First-principles data

| Crystal | Symmetry | Case | Method | Remark | Result |
|---|---|---|---|---|---|
| LaCuTeS | P21/c | - | the study of doping limits (r2SCAN, against HSE06's band edges) | - | depth of the n-type pinning level below the bottom of the conduction band 0.321 eV; p-type doping limit relative to the valence band maximum -0.35 eV |
| ZrSI | Pmmn | - | r2SCAN+rVV10 | - | bulk modulus B 32 GPa |
| BiCuW2O8 | #12 | - | r2SCAN+rVV10 | - | mass per unit volume 8.17 g/cm3; atomization energy per atom 5.77 eV/atom |
| Pd2BiSb | P-6m2 | (11-20) surface | r2SCAN+rVV10 | - | work function φ 4.60 eV |
| MgIr2O6 | #162 | - | r²SCAN | - | formation enthalpy -1.24 eV/atom |
| Mg2ZrO4 | #12 | carbon interstitial (C(i)) | the study of a defect (r2SCAN, against HSE06's band edges) | - | defect formation energy E_f (EF at midgap, most favorable chemical potentials) 4.46 eV; interstitial formation energy at mid-gap (elemental reference) 4.46 eV |
| Ba15PbCu32O32(101) | #119 | - | r²SCAN | - | γ_surf 0.80 J m⁻² |
| Ge(TeO3)2 | #14 | - | HSE | - | theoretical bandgap 5.38 eV |
| BaCu9Ge4(110) | #140 | - | r²SCAN | - | work function φ 3.01 eV |
| Sr2Nb16PO28 | #6 | spin-unpolarized | r²SCAN | - | volume 12.4 Å³/atom |
| Cs3GaO3 | #12 | - | GGA-PBEsol | - | volume 22.6 Å³/atom |
| perovskite YGaO3 | - | - | derived from HSE06, and from the study of self-trapping (r2SCAN, with the carrier's self-interaction removed), with any spin-orbit correction | - | theoretical separation of the self-trapped hole level from the CBM (any SOC correction included in the gap) 4.03 eV |
| Rb2ZnSnS4 | #82 | - | r²SCAN | - | hydrogenic donor ionization energy ED 92.8 meV; orbit radius of a donor electron in the hydrogenic model 9.0 Å; static relative permittivity εr screening a point charge 9.1 |
| BaPbO2 | #15 | - | HSE | - | theoretical bandgap 2.50 eV |
| half-Heusler ZrIrAs(331) | #216 | - | r²SCAN | may be polar | γ_surf 1.90 J m⁻² |
| Nd5ErS8 | #82 | - | r2SCAN+rVV10 | - | volume 21.9 Å³/atom |
| NdMgNi4H4 | Pmn21 | (110) surface | r²SCAN | - | work function φ 3.90 eV |
| CaCo2O4(201) | #62 | spin-unpolarized | r²SCAN | - | γ_surf 2.03 J m⁻² |
| Bi2Sn3O9 | #176 | - | HSE | - | net spin moment 0.00 μ_B/atom |
| MgAs2 | #98 | manganese replacing arsenic (Mn(As)) | r2SCAN, against HSE06's band edges | - | defect donor level below the conduction band edge 0.58 eV; acceptor charge transition level referenced to the VBM 1.24 eV; deepest defect level measured from the nearest band edge 0.58 eV; defect emission peak energy 0.60 eV; classical energy barrier to non-radiative capture at the defect 0.28 eV |
| LaThN2 | #166 | - | r²SCAN | - | volume 17.9 Å³/atom |
| Ti6C2O | #136 | - | r²SCAN | - | net spin moment 0.00 μ_B/atom |
| Sr2PtCu | #11 | - | r²SCAN | - | rigidity modulus 22 GPa; Young's modulus 57 GPa |
| La5Bi4Se | #71 | - | r2SCAN+rVV10 | - | formation enthalpy -1.49 eV/atom |